DFT results

r2SCAN gives an O atom (bonded to 3 In; to 3 In and 1 Ga without the defect; 2.88 Å from the defect) at an O vacancy holding two H (charge +2; as one H on metal and a hydroxyl; the missing O was bonded to 4 In; nearest metals In at 2.1 Å, In at 2.5 Å, In at 2.6 Å, In at 3.1 Å and In at 3.7 Å) in In-Ga-Zn oxide (amorphous, 3:1:1 metal atomic ratio) (remark: not checked against measurements; a learned potential made the glass; without the cell's charged background, about 0.2 eV higher per unit of positive charge; with the core hole its sign may differ) an O 1s binding energy shift without final-state effects, relative to the O average in the defect-free film of 0.10 eV and a change in the atom's initial-state O 1s binding energy on introducing the defect of -0.05 eV.
r2SCAN gives an O atom (bonded to 3 Ga; 2.79 Å from the defect) at an O vacancy holding two H (charge 0; as two H on metals; the missing O was bonded to 3 Ga; nearest metals Ga at 1.9 Å, Ga at 2.3 Å, Ga at 2.7 Å, Ga at 3.0 Å and Ga at 3.3 Å) in amorphous In-Ga oxide (In:Ga = 1:2) (remark: not checked against measurements; a learned potential made the glass; includes a lasting rearrangement of the glass; with the core hole its sign may differ) an O 1s binding energy shift without final-state effects, relative to the O average in the defect-free film of -0.18 eV and a change in the atom's initial-state O 1s binding energy on introducing the defect of -0.13 eV.
r2SCAN gives an O atom (bonded to 1 Ga and 3 Zn; 2.80 Å from the defect) at an O vacancy (charge 0; the missing O was bonded to 1 Ga and 2 Zn; nearest metals Zn at 1.6 Å, Zn at 1.6 Å, Ga at 2.4 Å, Zn at 2.7 Å and Zn at 2.8 Å) in amorphous gallium zinc oxide with an atomic Ga:Zn ratio of 1:5 (remark: not checked against measurements; a learned potential made the glass; with the core hole its sign may differ) an O 1s binding energy shift without final-state effects, relative to the O average in the defect-free film of 0.40 eV and a change in the atom's initial-state O 1s binding energy on introducing the defect of 0.23 eV.
r2SCAN gives an O atom (bonded to 4 In; 3.01 Å from the defect) at interstitial H (charge -1; as H on metal; nearest metals In at 1.9 Å, In at 2.0 Å, In at 2.8 Å, In at 3.3 Å and In at 3.6 Å) in In2O3 in the amorphous state (remark: not checked against measurements; a learned potential made the glass; usually not the lowest form at this charge; without the cell's charged background, about 0.2 eV higher per unit of positive charge; with the core hole its sign may differ) an O 1s binding energy shift without final-state effects, relative to the O average in the defect-free film of 0.27 eV and a change in the atom's initial-state O 1s binding energy on introducing the defect of 0.01 eV.
r2SCAN predicts that an O atom (bonded to 3 Zn; 2.74 Å from the defect) at an O vacancy with two H 4.3 Å away (charge 0; as two H on metals; the missing O was bonded to 4 In; the metals nearest to the vacant site are In at 2.2 Å, In at 2.7 Å, In at 2.7 Å, In at 2.9 Å and Zn at 3.0 Å) in amorphous indium zinc oxide with an atomic In:Zn ratio of 1:2 (remark: not checked against measurements; a learned potential made the glass; includes a lasting rearrangement of the glass; with the core hole its sign may differ) has an O 1s binding energy shift without final-state effects, relative to the O average in the defect-free film of -0.90 eV and a change in the atom's initial-state O 1s binding energy on introducing the defect of -0.31 eV.
r2SCAN predicts that an O atom (bonded to 2 Ga and 1 Zn; 3.73 Å from the defect) at an O vacancy holding two H (charge 0; as two H on metals; the missing O was bonded to 2 Ga and 1 Zn; nearest metals Ga at 1.7 Å, Ga at 1.9 Å, Zn at 2.0 Å, Zn at 3.0 Å and Ga at 3.1 Å) in amorphous gallium zinc oxide with an atomic Ga:Zn ratio of 2:1 (remark: not checked against measurements; a learned potential made the glass; with the core hole its sign may differ) has an O 1s binding energy shift without final-state effects, relative to the O average in the defect-free film of -0.16 eV and a change in the atom's initial-state O 1s binding energy on introducing the defect of 0.02 eV.
r2SCAN gives an O atom (bonded to 2 In and 1 Ga; 3.96 Å from the defect) at an O vacancy with one H 2.2 Å away (charge -1; as H on metal; the missing O was bonded to 2 Ga and 1 Zn; the metals nearest to the vacant site are Ga at 1.6 Å, Ga at 1.6 Å, Zn at 2.1 Å, Ga at 3.2 Å and Zn at 3.4 Å) in amorphous InGaZnO4 (cooled at 3 K/ps) (remark: not checked against measurements; a learned potential made the glass; metals trap two of the electrons, and in HSE06 such forms are almost never as stable as charge +1; without the cell's charged background, about 0.2 eV higher per unit of positive charge; with the core hole its sign may differ) an O 1s binding energy shift without final-state effects, relative to the O average in the defect-free film of -0.82 eV and a change in the atom's initial-state O 1s binding energy on introducing the defect of -0.17 eV.
r2SCAN gives an O atom (bonded to 2 In and 1 Ga; 3.07 Å from the defect) at interstitial H (charge -1; as a hydroxyl; nearest metals Ga at 2.6 Å, In at 2.6 Å, In at 2.6 Å, Ga at 3.1 Å and In at 3.2 Å) in amorphous indium gallium oxide with an atomic In:Ga ratio of 1:1 (remark: not checked against measurements; a learned potential made the glass; it may ionize in a larger cell; metals trap two of the electrons, and in HSE06 such forms are almost never as stable as charge +1; includes a lasting rearrangement of the glass; without the cell's charged background, about 0.2 eV higher per unit of positive charge; with the core hole its sign may differ) an O 1s binding energy shift without final-state effects, relative to the O average in the defect-free film of -0.36 eV and a change in the atom's initial-state O 1s binding energy on introducing the defect of 0.11 eV.
r2SCAN gives an O atom (bonded to 2 In and 1 Ga; 3.72 Å from the defect) at an O vacancy holding two H (charge +2; as one H on metal and a hydroxyl; the missing O was bonded to 3 In; nearest metals In at 2.1 Å, In at 2.1 Å, In at 2.2 Å, In at 3.0 Å and In at 3.5 Å) in amorphous In-Ga-Zn oxide (In:Ga:Zn = 4:1:1) (remark: not checked against measurements; a learned potential made the glass; the structure isn't a minimum in HSE06; without the cell's charged background, about 0.2 eV higher per unit of positive charge; with the core hole its sign may differ) an O 1s binding energy shift without final-state effects, relative to the O average in the defect-free film of 0.14 eV and a change in the atom's initial-state O 1s binding energy on introducing the defect of 0.22 eV.
r2SCAN predicts that an O atom (bonded to 1 In, 1 Ga and 1 Zn; 2.81 Å from the defect) at an O vacancy holding one H (charge +1; as H on metal; the missing O was bonded to 2 Ga and 1 Zn; nearest metals Ga at 1.6 Å, Zn at 2.6 Å, Ga at 2.7 Å, Ga at 2.9 Å and Ga at 3.1 Å) in In-Ga-Zn oxide (amorphous, 1:2:1 metal atomic ratio) (remark: not checked against measurements; a learned potential made the glass; without the cell's charged background, about 0.2 eV higher per unit of positive charge; with the core hole its sign may differ) has an O 1s binding energy shift without final-state effects, relative to the O average in the defect-free film of -0.24 eV and a change in the atom's initial-state O 1s binding energy on introducing the defect of 0.09 eV.
r2SCAN gives an O atom (bonded to 3 In and 1 Ga; 3.45 Å from the defect) at an O vacancy (charge +2; the missing O was bonded to 4 In; nearest metals In at 2.1 Å, In at 2.2 Å, In at 2.4 Å, In at 2.7 Å and In at 3.2 Å) in amorphous indium gallium oxide with an atomic In:Ga ratio of 2:1 (remark: not checked against measurements; a learned potential made the glass; without the cell's charged background, about 0.2 eV higher per unit of positive charge; with the core hole its sign may differ) an O 1s binding energy shift without final-state effects, relative to the O average in the defect-free film of -0.05 eV and a change in the atom's initial-state O 1s binding energy on introducing the defect of -0.39 eV.
r2SCAN predicts that an O atom (bonded to 4 Ga; 2.59 Å from the defect) at an O vacancy holding two H (charge +2; as one H on metal and a hydroxyl; the missing O was bonded to 3 Ga; nearest metals Ga at 1.7 Å, Ga at 2.1 Å, Ga at 2.9 Å, Ga at 3.3 Å and Ga at 3.4 Å) in Ga2O3 in the amorphous state (remark: not checked against measurements; a learned potential made the glass; without the cell's charged background, about 0.2 eV higher per unit of positive charge; with the core hole its sign may differ) has an O 1s binding energy shift without final-state effects, relative to the O average in the defect-free film of 1.64 eV and a change in the atom's initial-state O 1s binding energy on introducing the defect of 0.34 eV.
r2SCAN gives an O atom (bonded to 1 In and 2 Ga; 2.42 Å from the defect) at an O vacancy (charge 0; the missing O was bonded to 2 In and 1 Ga; nearest metals Ga at 1.5 Å, In at 1.7 Å, In at 2.5 Å, Ga at 2.8 Å and Zn at 3.1 Å) in In-Ga-Zn oxide (amorphous, 2:3:1 metal atomic ratio) (remark: not checked against measurements; a learned potential made the glass; with the core hole its sign may differ) an O 1s binding energy shift without final-state effects, relative to the O average in the defect-free film of -0.06 eV and a change in the atom's initial-state O 1s binding energy on introducing the defect of 0.23 eV.
r2SCAN predicts that an O atom (bonded to 3 In; 2.54 Å from the defect) at interstitial H (charge -1; as H on metal; nearest metals In at 1.9 Å, In at 2.2 Å, In at 2.7 Å, In at 2.8 Å and Ga at 2.9 Å) in In-Ga-Zn oxide (amorphous, 3:2:1 metal atomic ratio) (remark: not checked against measurements; a learned potential made the glass; usually not the lowest form at this charge; without the cell's charged background, about 0.2 eV higher per unit of positive charge; with the core hole its sign may differ) has an O 1s binding energy shift without final-state effects, relative to the O average in the defect-free film of -0.29 eV and a change in the atom's initial-state O 1s binding energy on introducing the defect of -0.33 eV.
r2SCAN gives an O atom (bonded to 1 In and 3 Zn; 2.95 Å from the defect) at interstitial H (charge -1; as H on metal; nearest metals Zn at 1.7 Å, Zn at 1.7 Å, Zn at 2.5 Å, Zn at 2.7 Å and In at 3.0 Å) in In-Ga-Zn oxide (amorphous, 2:1:3 metal atomic ratio) (remark: not checked against measurements; a learned potential made the glass; usually not the lowest form at this charge; includes a lasting rearrangement of the glass; without the cell's charged background, about 0.2 eV higher per unit of positive charge; with the core hole its sign may differ) an O 1s binding energy shift without final-state effects, relative to the O average in the defect-free film of 0.75 eV and a change in the atom's initial-state O 1s binding energy on introducing the defect of 0.28 eV.
r2SCAN gives an O atom (bonded to 2 In and 1 Zn; 2.82 Å from the defect) at an O vacancy with one H 3.3 Å away (charge -1; as H on metal; the missing O was bonded to 2 Ga and 1 Zn; the metals nearest to the vacant site are Ga at 1.6 Å, In at 2.0 Å, Ga at 2.2 Å, Zn at 3.3 Å and In at 3.7 Å) in In-Ga-Zn oxide (amorphous, 10:1:1 metal atomic ratio) (remark: not checked against measurements; a learned potential made the glass; it may ionize in a larger cell; metals trap two of the electrons, and in HSE06 such forms are almost never as stable as charge +1; includes a lasting rearrangement of the glass; without the cell's charged background, about 0.2 eV higher per unit of positive charge; with the core hole its sign may differ) an O 1s binding energy shift without final-state effects, relative to the O average in the defect-free film of -0.76 eV and a change in the atom's initial-state O 1s binding energy on introducing the defect of 0.00 eV.
r2SCAN predicts that an O atom (bonded to 1 In and 2 Ga; 3.65 Å from the defect) at interstitial H (charge -1; as H on metal; nearest metals Ga at 1.5 Å, In at 2.2 Å, Ga at 2.7 Å, Ga at 3.1 Å and Ga at 3.2 Å) in amorphous indium gallium oxide with an atomic In:Ga ratio of 1:5 (remark: not checked against measurements; a learned potential made the glass; usually not the lowest form at this charge; without the cell's charged background, about 0.2 eV higher per unit of positive charge; with the core hole its sign may differ) has an O 1s binding energy shift without final-state effects, relative to the O average in the defect-free film of -0.88 eV and a change in the atom's initial-state O 1s binding energy on introducing the defect of -0.47 eV.
r2SCAN gives an O atom (bonded to 3 In and 1 Ga; 3.38 Å from the defect) at an O vacancy holding one H (charge -1; as H on metal; the missing O was bonded to 1 In, 1 Ga and 2 Zn; nearest metals Zn at 1.6 Å, Ga at 1.7 Å, Zn at 2.0 Å, In at 2.6 Å and Zn at 3.2 Å) in amorphous In-Ga-Zn oxide (In:Ga:Zn = 4:2:3) (remark: not checked against measurements; a learned potential made the glass; it may ionize in a larger cell; metals trap two of the electrons, and in HSE06 such forms are almost never as stable as charge +1; without the cell's charged background, about 0.2 eV higher per unit of positive charge; with the core hole its sign may differ) an O 1s binding energy shift without final-state effects, relative to the O average in the defect-free film of 0.32 eV and a change in the atom's initial-state O 1s binding energy on introducing the defect of 0.00 eV.
r2SCAN gives an O atom (bonded to 2 Ga and 2 Zn; 2.71 Å from the defect) at an O vacancy holding one H (charge -1; as H on metal; the missing O was bonded to 2 Ga and 1 Zn; nearest metals Zn at 1.7 Å, Ga at 1.7 Å, Ga at 2.1 Å, Zn at 3.4 Å and Ga at 3.5 Å) in amorphous Ga-Zn oxide (Ga:Zn = 1:1) (remark: not checked against measurements; a learned potential made the glass; metals trap two of the electrons; without the cell's charged background, about 0.2 eV higher per unit of positive charge; with the core hole its sign may differ) an O 1s binding energy shift without final-state effects, relative to the O average in the defect-free film of 0.44 eV and a change in the atom's initial-state O 1s binding energy on introducing the defect of -0.17 eV.
r2SCAN predicts that an O atom (bonded to 4 Zn; 2.82 Å from the defect) at an O vacancy holding one H (charge -1; as H on metal; the missing O was bonded to 1 In and 3 Zn; nearest metals Zn at 1.6 Å, Zn at 1.9 Å, In at 2.1 Å, Zn at 2.5 Å and Zn at 3.1 Å) in amorphous In-Zn oxide (In:Zn = 1:5) (remark: not checked against measurements; a learned potential made the glass; it may ionize in a larger cell; metals trap two of the electrons, and in HSE06 such forms are almost never as stable as charge +1; without the cell's charged background, about 0.2 eV higher per unit of positive charge; with the core hole its sign may differ) has an O 1s binding energy shift without final-state effects, relative to the O average in the defect-free film of 0.18 eV and a change in the atom's initial-state O 1s binding energy on introducing the defect of -0.20 eV.
r2SCAN gives an O atom (bonded to 3 In and 1 Ga; 3.70 Å from the defect) at an O vacancy holding one H (charge +1; as H on metal; the missing O was bonded to 2 In and 1 Ga; nearest metals In at 2.0 Å, Ga at 2.0 Å, In at 2.1 Å, Ga at 3.2 Å and Zn at 3.6 Å) in In-Ga-Zn oxide (amorphous, 2:1:2 metal atomic ratio) (remark: not checked against measurements; a learned potential made the glass; includes a lasting rearrangement of the glass; without the cell's charged background, about 0.2 eV higher per unit of positive charge; with the core hole its sign may differ) an O 1s binding energy shift without final-state effects, relative to the O average in the defect-free film of 0.15 eV and a change in the atom's initial-state O 1s binding energy on introducing the defect of 0.36 eV.
r2SCAN predicts that an O atom (bonded to 1 Ga and 2 Zn; 2.71 Å from the defect) at an O vacancy holding one H (charge +1; as H on metal; the missing O was bonded to 1 Ga and 3 Zn; nearest metals Ga at 1.7 Å, Zn at 2.2 Å, Zn at 2.3 Å, Zn at 2.6 Å and Zn at 3.4 Å) in amorphous gallium zinc oxide with an atomic Ga:Zn ratio of 1:2 (remark: not checked against measurements; a learned potential made the glass; without the cell's charged background, about 0.2 eV higher per unit of positive charge; with the core hole its sign may differ) has an O 1s binding energy shift without final-state effects, relative to the O average in the defect-free film of -0.17 eV and a change in the atom's initial-state O 1s binding energy on introducing the defect of 0.25 eV.
r2SCAN predicts that an O atom (bonded to 1 In and 2 Ga; 2.43 Å from the defect) at an O vacancy (charge +2; the missing O was bonded to 3 Ga; nearest metals Ga at 1.6 Å, Ga at 2.3 Å, Ga at 3.0 Å, Ga at 3.2 Å and Ga at 3.3 Å) in In-Ga-Zn oxide (amorphous, 1:4:1 metal atomic ratio) (remark: not checked against measurements; a learned potential made the glass; includes a lasting rearrangement of the glass; without the cell's charged background, about 0.2 eV higher per unit of positive charge; with the core hole its sign may differ) has an O 1s binding energy shift without final-state effects, relative to the O average in the defect-free film of 0.17 eV and a change in the atom's initial-state O 1s binding energy on introducing the defect of 0.04 eV.
r2SCAN predicts that an O atom (bonded to 4 In; 3.84 Å from the defect) at interstitial H (charge +1; as a hydroxyl; nearest metals In at 2.6 Å, In at 2.6 Å, In at 2.6 Å, In at 2.8 Å and In at 3.2 Å) in amorphous indium gallium oxide with an atomic In:Ga ratio of 3:1 (remark: not checked against measurements; a learned potential made the glass; includes a lasting rearrangement of the glass; without the cell's charged background, about 0.2 eV higher per unit of positive charge; with the core hole its sign may differ) has an O 1s binding energy shift without final-state effects, relative to the O average in the defect-free film of -0.23 eV and a change in the atom's initial-state O 1s binding energy on introducing the defect of -0.23 eV.
r2SCAN gives an O atom (bonded to 1 In and 3 Zn; 2.62 Å from the defect) at interstitial H (charge +1; as a hydroxyl; nearest metals Zn at 2.5 Å, Zn at 2.5 Å, Zn at 2.5 Å, In at 2.7 Å and In at 2.8 Å) in amorphous In-Zn oxide (In:Zn = 1:1) (remark: not checked against measurements; a learned potential made the glass; includes a lasting rearrangement of the glass; without the cell's charged background, about 0.2 eV higher per unit of positive charge; with the core hole its sign may differ) an O 1s binding energy shift without final-state effects, relative to the O average in the defect-free film of 0.62 eV and a change in the atom's initial-state O 1s binding energy on introducing the defect of 0.36 eV.
r2SCAN gives an O atom (bonded to 2 Ga and 2 Zn; 3.13 Å from the defect) at interstitial H (charge -1; as a hydroxyl; nearest metals Zn at 2.4 Å, Ga at 2.4 Å, In at 2.7 Å, Zn at 2.8 Å and Zn at 2.8 Å) in In-Ga-Zn oxide (amorphous, 1:3:2 metal atomic ratio) (remark: not checked against measurements; a learned potential made the glass; metals trap two of the electrons, and in HSE06 such forms are almost never as stable as charge +1; without the cell's charged background, about 0.2 eV higher per unit of positive charge; with the core hole its sign may differ) an O 1s binding energy shift without final-state effects, relative to the O average in the defect-free film of 0.44 eV and a change in the atom's initial-state O 1s binding energy on introducing the defect of -0.06 eV.
r2SCAN predicts that an O atom (bonded to 4 In; 2.22 Å from the defect) at interstitial H (charge -1; as H on metal; nearest metals In at 1.8 Å, In at 1.9 Å, In at 2.1 Å, Zn at 3.1 Å and In at 3.4 Å) in amorphous indium zinc oxide with an atomic In:Zn ratio of 5:1 (remark: not checked against measurements; a learned potential made the glass; the structure isn't a minimum in HSE06; usually not the lowest form at this charge; without the cell's charged background, about 0.2 eV higher per unit of positive charge; with the core hole its sign may differ) has an O 1s binding energy shift without final-state effects, relative to the O average in the defect-free film of -0.07 eV and a change in the atom's initial-state O 1s binding energy on introducing the defect of -0.36 eV.
r2SCAN gives an O atom (bonded to 3 In and 1 Ga; 3.76 Å from the defect) at interstitial H (charge -1; as a hydroxyl; nearest metals Zn at 2.6 Å, In at 2.8 Å, Ga at 2.8 Å, In at 2.8 Å and Zn at 2.9 Å) in In-Ga-Zn oxide (amorphous, 3:1:2 metal atomic ratio) (remark: not checked against measurements; a learned potential made the glass; it may ionize in a larger cell; metals trap two of the electrons, and in HSE06 such forms are almost never as stable as charge +1; without the cell's charged background, about 0.2 eV higher per unit of positive charge; with the core hole its sign may differ) an O 1s binding energy shift without final-state effects, relative to the O average in the defect-free film of 0.70 eV and a change in the atom's initial-state O 1s binding energy on introducing the defect of -0.10 eV.
r2SCAN gives an O atom (bonded to 3 Ga; 3.35 Å from the defect) at interstitial H (charge +1; as a hydroxyl; nearest metals Ga at 2.4 Å, Ga at 2.4 Å, Ga at 2.4 Å, Ga at 2.5 Å and Ga at 2.9 Å) in amorphous Ga-Zn oxide (Ga:Zn = 5:1) (remark: not checked against measurements; a learned potential made the glass; without the cell's charged background, about 0.2 eV higher per unit of positive charge; with the core hole its sign may differ) an O 1s binding energy shift without final-state effects, relative to the O average in the defect-free film of -0.56 eV and a change in the atom's initial-state O 1s binding energy on introducing the defect of 0.02 eV.